Formula & Symmetry & Case & Theory & Remark & Formation energy E$_{f}$ [eV] \\
\hline
Th-Al compound ThAl$_{3}$ & P6$_{3}$/mmc, #194 & neutral Th$_\text{Al}$ defect, 24-atom cell, Th-rich growth conditions & DFT (r2SCAN) & - & 1.64 \\
Mg$_{4}$GeSiO$_{8}$ & P3m1, #156 & neutral V$_\text{O}$ defect (site 3 of 4), 28-atom cell, μ$_{i}$ = μ$_{i}$(pure element) & revPBE+D3 & doubtful: it includes the strain energy of another functional's geometry & 6.04 \\
SnGe6Si & P3m1 & neutral Ge-on-Sn antisite, 32-atom cell, from the pure elements & MACE-MPA-0 (machine-learned potential) & - & -0.18 \\
ilmenite-type MnGeO$_{3}$ & - & neutral H$_\text{i}$ defect, 40-atom cell, μ$_{i}$ = μ$_{i}$(pure element) & DFT (PBEsol) & - & 1.85 \\
ordered Hf$_{0.5}$Zr$_{0.5}$O$_{2}$ & P$\bar{4}$m2, #115 & neutral Hf$_\text{i}$ defect, 24-atom cell, μ$_{i}$ = μ$_{i}$(pure element) & DFT-LDA & doubtful: it includes the strain energy of another functional's geometry & 2.52 \\
ordered W$_{0.5}$Mo$_{0.5}$B$_{2}$ & R3m, #160 & neutral W$_\text{Mo}$ defect, 24-atom cell, μ$_{i}$ = μ$_{i}$(pure element) & DFT-LDA & - & 0.27 \\
ordered Ge$_{1.5}$Si$_{1.5}$N$_{4}$ & Pm, #6 & neutral V$_\text{Si}$ defect (site 1 of 3), 28-atom cell, μ$_{i}$ = μ$_{i}$(pure element) & SevenNet-0 (machine-learned potential) & - & 10.86 \\
ordered Ga$_{0.75}$Al$_{0.25}$As & Pmm2, #25 & neutral As$_\text{Ga}$ defect (site 1 of 2), 32-atom cell, μ$_{i}$ = μ$_{i}$(pure element) & DFT (PBEsol) & - & 2.00 \\
ordered Sn$_{0.5}$Si$_{0.5}$C & P3m1, #156 & neutral V$_\text{Si}$ defect (site 1 of 3), 36-atom cell, μ$_{i}$ = μ$_{i}$(pure element) & DFT (PBEsol) & - & 7.25 \\
InGa2Al3N6 & Cm & neutral Al vacancy (site 3 of 3), 36-atom cell, from the pure elements & PET-OMat-S (machine-learned potential) & - & 9.00 \\
HfZr2TiN4 & R3m & neutral B interstitial, 32-atom cell, from the pure elements & PET-MAD-S 1.6 (machine-learned potential) & - & 4.65 \\
Ba$_{3}$ZrSnO$_{7}$ (barium zirconium tin oxide) & I4mm, #107 & neutral V$_\text{O}$ defect (next to 1 Sn and 1 Zr), 24-atom cell, μ$_{i}$ = μ$_{i}$(pure element) & DFT (r2SCAN) & doubtful: it includes the strain energy of another functional's geometry & 5.08 \\
Pb$_{2}$ZrTiO$_{6}$ (lead zirconium titanium oxide) & P4mm, #99 & neutral Zr$_\text{i}$ defect, 30-atom cell, μ$_{i}$ = μ$_{i}$(pure element) & LAK & doubtful: it includes the strain energy of another functional's geometry & 3.43 \\
MoSeTe & P-3m1 & neutral Mo-on-Se antisite, under +1.2% of biaxial strain in the (0001) plane (on the ordered crystal's own axes), 24-atom cell, from the pure elements & PET-OMat-S (machine-learned potential) & doubtful: it includes the strain energy of another functional's geometry & 4.62 \\
Ge3Si2C3 & P3m1 & neutral C vacancy (site 1 of 3), 32-atom cell, from the pure elements & DFT (PBEsol) & doubtful: it includes the strain energy of another functional's geometry & 0.33 \\
ScGa$_{2}$AlN$_{4}$ (scandium gallium aluminum nitride) & P3m1, #156 & neutral Ga$_\text{Sc}$ defect, 32-atom cell, μ$_{i}$ = μ$_{i}$(pure element) & DFT (PBE) & - & 2.21 \\